triclinic Fe(HSO$_{4}$)(SO$_{4}$) (P1)
functional: r2SCAN+U+rVV10
calculated E$_{g}$^dir: 2.66 eV

CaIn3GeN5 (C2221)
functional: r2SCAN
K$_{0}$: 131 GPa

WMoTeSe3 (Pm)
functional: HSE06
calculated E$_{g}$: 1.08 eV

cubic Tl$_{4}$CaU$_{3}$O$_{12}$ (Im-3m)
functional: r2SCAN
net spin moment: 0.00 Bohr magnetons per atom

NiMoO4 (Cmcm), (112) surface
functional: HSE06, as a correction to r2SCAN+U+rVV10
ionization energy (HSE06): 8.93 eV
HSE06 electron affinity of the most stable surface: 4.32 eV

Ba4Zn3Si20 (Pm-3n)
functional: r2SCAN
calculated E$_{g}$: 0.00 eV

rhombohedral Ca$_{4}$Sn$_{3}$Te$_{7}$ (R-3m)
functional: HSE06 with spin-orbit coupling
calculated E$_{g}$: 0.66 eV

triclinic Ca$_{3}$MgCdO$_{5}$ (P1)
functional: r2SCAN
mean atomic volume: 12.7 Å^3/atom

Mn5Ta4O15 (P3c1)
functional: HSE06
mean atomic volume: 11.4 Å^3/atom

tetragonal TlAg$_{2}$InS$_{4}$ (I-4)
functional: HSE06
calculated E$_{g}$: 0.88 eV

pyrochlore Y2Ti2O7 (Fd-3m), (331) surface
functional: r2SCAN
surface energy per unit area: 1.30 J/m2

hexagonal LiThCu$_{4}$ (10-11) surface (P6$_{3}$mc)
functional: r2SCAN
surface energy per unit area: 1.36 J/m2

gamma-copper(II) pyrovanadate
functional: r2SCAN+U+rVV10
formation energy from the elements: -1.76 eV atom⁻¹

FeSi-type ruthenium monosilicide
functional: r2SCANh
mean atomic volume: 12.9 Å^3/atom

orthorhombic Lu$_{2}$ZnSe$_{4}$ (Pnma)
functional: r2SCAN
formation energy from the elements: -1.72 eV atom⁻¹

monoclinic TiSi$_{5}$O$_{12}$ (C2), H at an interstitial site
functional: derived from the study of a defect (r2SCAN, against HSE06's band edges), and from the study of self-trapping (r2SCAN, with the carrier's self-interaction removed)
energy cost of replacing a hole with a proton: -1.74 eV